## bare TiN(100), reaction C5H9O2* → C4H9* + CO2 at a full inhibitor layer of pivalic acid (bound by tBuCOOH → C5H9O2* + ½ H2; 3.9 per nm²), 1.78 nm² cell
RPBE//r2SCAN+rVV10 results
remark: r2SCAN+rVV10 missed its lab check on layers' densities and losses; the path was followed in a higher electronic state
heat of reaction at the DFT energy level (ΔE), to adsorbed products: 1.27 eV
gaseous product desorption energy: -0.12 eV

## a-HfO2 (6.7 OH/nm²), reaction O-H* + ZrCl4 → O-ZrCl3* + HCl at a full inhibitor layer of butanethiol (bound by BuSH + OH* → C4H9S* + H2O; 3.3 per nm²), less one molecule per cell,, simulation cell cross-section 1.19 nm²
optB88-vdW//r2SCAN+rVV10 results
remark: not checked against measurements; an unconfirmed saddle; one patch of a glass that a learned potential made
energy of the transition state with respect to the separated reactants: -0.81 eV
energy barrier with respect to the adsorbed state: 0.91 eV
ΔE_TS, inhibited minus uninhibited surface, each at its best site: 0.67 eV